We ran HSE06-D3(BJ)//r2SCAN+rVV10 on the reaction O-H* + Ge2H6 → O-GeH3* + GeH4 (first ligand exchange; GeH3 = germyl) on SiO2(101) (α-cristobalite, 4.9 single silanols/nm²) (1.63 nm² cell) (remark: r2SCAN+rVV10 missed its lab check on barriers) and found that its reaction barrier with respect to the adsorbed initial state is 1.95 eV, its transition-state energy relative to the separated reactants is 1.50 eV, its back-reaction barrier from the surface-bound products is 1.79 eV and its overall barrier for reaction and desorption, taken as the largest uphill energy difference from any earlier to any later state is 1.95 eV. We ran DD-r2SCAN on a pair made of the As vacancy and Be on the Al site in zinc-blende AlAs (in its lowest form at each charge) (remark: not checked against measurements) and found that its ε(2+/0) − E_v is 0.71 eV, its pressure coefficient of the (+2/0) transition level relative to the valence band maximum is -87 meV/GPa and its pressure derivative of the (+2/0) level depth below the conduction-band minimum is 68 meV/GPa. When the bond-breaking step H2O2* → OOH* + H* on chlorine-precovered molybdenum (110), 8.9 Cl nm⁻² (1.12 nm² cell) is calculated with RPBE//rev-vdW-DF2 (remark: only an estimate, as no saddle converged; a reactant or product has no intact minimum; the clean surface's value is doubtful), the coverage-induced shift of the transition-state energy from its clean-surface value, both relative to the gas phase is 2.05 eV. We ran PBEsol on HSE06 geometries on Nb on Zr's site in monoclinic ZrO2 (P21/c) (charge 0, spin 1/2, about C1 symmetry, nucleus: Zr with 7 O at 2.04 to 2.28 Å, 3.32 Å from the atom with the most spin) (remark: hardly checked against measurements for such a metal; the isotropic part is numerically unsure by about 3 MHz; the isotropic part lacks core polarization) and found that its isotropic hyperfine parameter a for zirconium-91 is -3.35 MHz. When a boron adatom on rhodium (110) is calculated with transition-state theory on r2SCAN+rVV10 with PBEsol's prefactor (remark: this method missed its lab check on barriers; the slab's magnetism may be an artefact), the single-path hopping rate in the most favorable direction at 25 °C is 360000 s⁻¹, the single-path hopping rate in the most favorable direction at 100 °C is 1.1e+07 s⁻¹, the single-path hopping rate in the most favorable direction at 250 °C is 6e+08 s⁻¹ and the single-path hopping rate in the most favorable direction at 400 °C is 5.5e+09 s⁻¹. When an O atom (bonded to 4 In; to 3 In without the defect; 3.20 Å from the defect) at an O vacancy (charge +2; the missing O was bonded to 2 In and 1 Ga; nearest metals In at 1.9 Å, In at 2.3 Å, Ga at 2.6 Å, Ga at 3.1 Å and In at 3.2 Å) in amorphous indium-gallium oxide (1:1 In:Ga) is calculated with HSE06 on r2SCAN geometries (remark: such values missed their lab check; a learned potential made the glass), the C_Q (e²qQ/h) of ¹⁷O is 3.20 MHz. We ran B3LYP-D4/C-PCM on the sixth transition state in the aqueous cleavage of the Si-N bond of Si(OSiH3)2(NH2)-NHSiH3 (a cluster model of silicon oxynitride) by F⁻ with NH4⁺ (3 further explicit waters, etchant at 1 mol/L, its parts already together, associative path; at this point: Si-N breaks) and found that its Si–N distance to the leaving group is 2.851 Å and its imaginary frequency magnitude is 56 cm⁻¹. We ran RPBE//rev-vdW-DF2 on the conversion of surface-bound HCOOH to surface-bound COOH and one H adatom on Ir(111) with acac preadsorbed at an areal density of 1.9 nm⁻² (1.61 nm² cell, acac: acetylacetonate) (remark: not checked against measurements) and found that its ΔE_rxn (species adsorbed separately) is -0.77 eV. We ran DD-PBE0 on HSE06 geometries on a pair made of Ti on the Mg site and Al on the Mg site in MgO (Fm-3m) (charge +1, spin 1, about C2v symmetry, nucleus: O with 6 Mg at 2.10 Å, 4.71 Å from the atom with the most spin, mean of 2 alike) and found that its ¹⁷O A_iso is -0.35 MHz, its anisotropic ¹⁷O hyperfine coupling constant b (A∥ = a + 2b) is -0.12 MHz, its ¹⁷O NQCC is 0.14 MHz and its Voronoi spin population of the atom is 0.001 electrons. When a free-standing (100) nanosheet of β-Ga2O3 (C2/m) containing 6 layers of cations (indexed on a 12.2 × 3.0 × 5.8 Å cell, 2×1 cell, bare, doped with 1 Al for Ga per 35 Å² cell, dopants in the outermost cation layer) is calculated with one-shot HSE06 on r2SCAN+rVV10 orbitals and geometries (remark: not checked against measurements), the solution energy (taking up corundum and giving off β-Ga2O3) is 0.282 eV per Al. When the reaction O-H* + O-Ge(OH)3* → (O)2Ge(OH)2* + H2O (condensation; following O-H* + GeCl4 → O-GeCl3* + HCl and then O-GeCl3* + H2O → O-GeCl2(OH)* + HCl and then O-GeCl2(OH)* + H2O → O-GeCl(OH)2* + HCl and then O-GeCl(OH)2* + H2O → O-Ge(OH)3* + HCl; the grafted Ge is bonded to one O and two OH of the surface) on hydroxylated α-Al2O3(0001) with 15.3 bridging OH per nm² (1.37 nm² cell) is calculated with r2SCAN+rVV10, the zero-point correction to the reaction barrier is -0.09 eV and the zero-point correction to the reaction energy to the separated products is -0.12 eV. When a surface Si atom (bonded to Cl and 2 Si, and to B of the adsorbate; 1.8 Å below the adsorbate-free surface's top heavy atom) beside reacted BH3 (inserted into a surface Si-Si bond) on Cl/Si(100)-(2×1) (1 ML, one Cl per dimer atom) (coverage 0.85 per nm²) is calculated with PBEsol ΔSCF on r2SCAN+rVV10 geometries (remark: its lab check passed, but had no case like this; other products may be lower), the Si 2p3/2 core ionization energy (relative to the vacuum level of the surface with no adsorbate, calibrated using one experimental peak) is 106.64 eV and the Si 2p3/2 relative binding energy (substrate line set to zero) is 1.63 eV. When W at the Hf site near the interface of a-HfO2 on ML WS2 (2.2 Å into the amorphous HfO2 from interface 1, at a site bonded to 7 O) is calculated with r2SCAN+rVV10 (remark: one site in one model; shallow levels aren't counted; its depth differs with its charge), the charge state of lowest formation energy for E_F at the WS2 monolayer VBM is 2 e and the lowest-energy charge state when the Fermi level is at the conduction band edge of the WS2 monolayer is 1 e. When a Hf atom (bonded to 7 O at 2.02 to 2.29 Å; 2.1 Å from the defect's centre; 2.3 Å into the amorphous HfO2 from the interface) at an O dangling bond (backed by one Hf) (charge +1; 0.3 Å into the amorphous HfO2 from the interface) in a stack of amorphous HfO2/monolayer WSe2 stack is calculated with HSE06 ΔSCF on HSE06+D3(BJ) geometries (remark: atoms' shifts narrowly missed their lab check; one small model of the interface; includes a wider rearrangement of the stack; atoms move off their sites; the frozen core made Hf's shifts 21% too large in test molecules), the Hf 4f binding energy shift with respect to the same atom without the defect is 0.81 eV. We ran DFT-HSE06 on N_O with added H near the a-Al2O3/a-InGaZn4O7 interface (0.3 Å into the amorphous Al2O3 from interface 1) (remark: one site in one model; a metastable level; includes a wider rearrangement of the stack; this method missed its lab check) and found that its thermodynamic transition level ε(+3/+2) relative to the valence band maximum of amorphous InGaZn4O7 is 1.19 eV. We ran r2SCAN+rVV10 on the reaction O-H* + SiMe3(NHSiMe3) → O-SiMe3* + SiMe3(NH2) (first ligand exchange) on amorphous InGaZnO4 with 6.9 OH per nm² (1.16 nm² cell) (remark: one patch of a glass that a learned potential made) and found that its ε_HOMO of the product slab relative to the vacuum level after removal of any volatile product is -5.76 eV, its energy of the slab's lowest unoccupied state relative to the vacuum level after reaction and removal of any gas-phase product is -3.91 eV and its outward dipole moment change Δμ per cell after the reaction step, relative to the surface before it, excluding any gas-phase product is 0.06 e Å. When gaseous TaO2I (name: iododioxotantalum) is calculated with binary-encounter-Bethe (BEB) theory on G0W0 levels//ωB97X-D3(BJ) (remark: not checked against measurements), the electron-impact ionisation rate coefficient for Maxwellian electrons at kT = 2 eV is 3.8e-16 m³/s, the electron-impact ionisation rate coefficient for Maxwellian electrons at kT = 3 eV is 3.2e-15 m³/s, the electron-impact ionisation rate coefficient for Maxwellian electrons at kT = 5 eV is 2e-14 m³/s and the electron-impact ionisation rate coefficient for Maxwellian electrons at kT = 10 eV is 9.8e-14 m³/s. When a Si atom (bonded to 1 B at 2.08 Å and 3 Si at 2.32 to 2.37 Å; bonded to the added B; 1.9 Å into the Si from the interface) at a Si dangling bond (backed by two Si and one O) with B in place of the Si (charge 0; 0.9 Å into the Si from the interface) in a stack of HfO2 on Si(001) is calculated with r2SCAN ΔSCF on HSE06 geometries (remark: atoms' shifts narrowly missed their lab check; one small model of the interface; the frozen core made Si's shifts 12% too large in test molecules), the Si 2p binding energy shift with respect to the same atom without the defect is -0.04 eV. We ran HISS on an O vacancy near the interface of orthorhombic Hf0.5Zr0.5O2(100) on amorphous Al2O3 (2.1 Å into the orthorhombic Hf0.5Zr0.5O2 from interface 2, at a site bonded to 1 Hf + 2 Zr) (remark: one site in one model; the same calculation in HSE06 missed its lab check) and found that its Hubbard U of the defect level, U_eff, with q = +1 as the middle charge state is 0.38 eV, its Hubbard U of the defect level, U_eff, with q = 0 as the middle charge state is 1.33 eV and its Hubbard U of the defect level, U_eff, with q = -1 as the middle charge state is -0.11 eV. We ran DFT-HSE06 on Os on the Zn site in zincite (OZn) (in its lowest form at each charge) (remark: the spin is unsure; not checked against measurements) and found that its ε(2+/+) − E_v is 2.46 eV, its pressure coefficient of the (+2/+1) transition level relative to the valence band maximum is -15 meV/GPa and its pressure derivative of the (+2/+1) level depth below the conduction-band minimum is 31 meV/GPa. When the band of the skeletal bend at CH bonded to two C and Ru (mixed with the skeletal bend at CH bonded to two C and two Ru; antisymmetric Ru-C stretch of CH bonded to two C and Ru; the 4th highest in wavenumber of 4 such; one mode per cell) at the reacting site after the step RuCp2 → C10H9Ru* + H* (RuCp2 dissociates at a C-H bond of a ring) on clean Ru(0001) (1.0 nm² cell) is calculated with r2SCAN+rVV10 (remark: such values missed their lab check in r2SCAN+rVV10; the product may have lower forms), the harm. freq. is 568 cm⁻¹ and the harmonic band position after H → D exchange is 515 cm⁻¹. We ran ωB97M-V/C-PCM//B3LYP-D4 on the aqueous cleavage of the Si-Si bond of Si(OH)3-Si(OH)3 (a cluster model of silicon) by F⁻ (3 further explicit waters, etchant at 1 mol/L, associative path) (remark: this method missed its lab check; in ωB97M-V/SMD it lies below a neighboring minimum, so is no barrier from that side) and found that its ΔG(separated reactants → H-transfer TS3) at 25 °C is 22.5 kJ mol⁻¹. We ran HSE06 ΔSCF on an O atom (bonded to 1 Si at 1.62 Å and 1 Al at 1.70 Å with an angle of 136°; bonded to the added Al; at the Si/SiO2 interface at the channel's upper face) at a Si dangling bond (backed by two Si and one O) with Al in place of the Si (charge 0; 0.7 Å into the Si from the Si/SiO2 interface at the channel's upper face) in a stack of HfO2/SiO2 on Si(001) (remark: atoms' shifts narrowly missed their lab check; one small model of the interface) and found that its O 1s core-level shift relative to the mean binding energy inside the defect-free amorphous SiO2 on the channel's upper face is -1.65 eV. When Pca2₁ ZrO2 with Sr on 6.25% and W on 6.25% of the cation sites (stress-free, one quasi-random Zr28Sr2W2O64 cell, uniform polarization reversal through the tetragonal structure) is calculated with HSE06 on r2SCAN+rVV10 geometries, the calculated bandgap energy (at the transition state) is 4.19 eV. We ran optB88-vdW on rev-vdW-DF2 geometries on an ordered monolayer of the thiol C6H6S (R-SH → RS* + H*, R = phenyl, H* on a surface anion) on bare tetragonal SrTiO3(001), SrO-ended (remark: this kind of calculation missed its lab check; at one density or more, protons moved, so the layer isn't quite the equation's product) and found that its molecular areal density of lowest energy per molecule (candidates 2.2, 3.3 and 4.95) is 2.20 molecules/nm². We ran PBEsol with a finer k-mesh on r2SCAN+rVV10 geometries on a short-circuited Mo(110)/ZrO2(001)/Mo(110) capacitor with a polar Pca2_1 film (8 cation planes thick, bcc Mo strained to fit the film, abrupt single-domain model, polarization counted from cubic fluorite, with 1 O removed for each outermost cation at its top interface, at the top electrode) (remark: the same calculation in r2SCAN+rVV10 missed its lab check; includes any change in the interface's bonding) and found that its Δφ_Bn on switching P from pointing toward the electrode to pointing away from it is 0.65 eV. We ran harmonic transition-state theory on r2SCAN+rVV10//rev-vdW-DF2 on CH3CCH* → CH3CC* + H* on Al/Cu-terminated θ-CuAl2(101) (remark: the same calculation in rev-vdW-DF2 missed its lab check on barriers) and found that its log10 k_fwd (s⁻¹) at 200 °C is -3.4, its log10 k_fwd (s⁻¹) at 300 °C is -0.4, its log10 k_fwd (s⁻¹) at 400 °C is 1.7, its log₁₀(k_−1/s⁻¹), reverse step, per site with θ = 1 for each reacting adsorbate, T = 300 °C is 3.7 and its log10 of the reactive sticking coefficient at 300 °C is -0.1. We ran DFT-r2SCAN on Mn_Si at the (101) twin boundary in C54 TiSi2 (substituting for Si 4.1 Å from the boundary plane, one solute atom per 0.80 nm², with a the shortest axis and c the longest) (remark: not checked against measurements) and found that its E_seg vs. substitutional solute in bulk TiSi2 (E_seg < 0: segregation favored) is -0.09 eV. We ran transition-state theory with Eckart tunneling on r2SCAN-D4//ωB97X-D3(BJ) on the gas-phase ligand-exchange reaction WO2Cl2 + SiF4 → WO2ClF + SiClF3 (remark: not checked against measurements) and found that its base-10 logarithm of the limiting high-pressure rate constant k_∞ in cm³ molecule⁻¹ s⁻¹ at 100 °C is -28.8, its base-10 logarithm of the limiting high-pressure rate constant k_∞ in cm³ molecule⁻¹ s⁻¹ at 200 °C is -25.8, its base-10 logarithm of the limiting high-pressure rate constant k_∞ in cm³ molecule⁻¹ s⁻¹ at 300 °C is -23.8 and its base-10 logarithm of the limiting high-pressure rate constant k_∞ in cm³ molecule⁻¹ s⁻¹ at 400 °C is -22.4. When an interstitial Ti atom in ordered inverse spinel O4SnZn2 (P4_122) is calculated with DFT-r2SCAN (remark: this charge state isn't settled), the minimum Ti–O interatomic distance in charge state +3 is 1.98 Å. When one impact of a neutral 50 eV Ar atom on GaN (0001) bearing three Cl atoms for each four Ga atoms of the top layer (incident along the normal, on a line that passes 1.65 Å from Cl 1.8 Å above the top and 1.91 Å from Cl 1.8 Å above the top, slab at 0 K, depths below the host's highest atom, negative above it) is calculated with r2SCAN molecular dynamics (remark: one trajectory, not a mean), the projectile depth after 29.9 fs is -1.19 Å, the projectile depth after 56.2 fs is -1.79 Å, the projectile depth after 101.9 fs is -2.99 Å, the projectile depth after 166.7 fs is -4.85 Å and the projectile depth after 206 fs is -6.06 Å. We ran DFT-r2SCAN on Au diffusion via vacancies in NTa (P-6m2) (on N's site, paired with a vacancy of N) (remark: not checked against measurements; activation energies built on it missed their lab check) and found that its migration energy in the (001) plane is 4.43 eV, its upper bound on the migration barrier for three-dimensional diffusion is 4.61 eV and its peak energy of the highest impurity–vacancy exchange step, measured from the most strongly bound impurity–vacancy pair is 1.55 eV.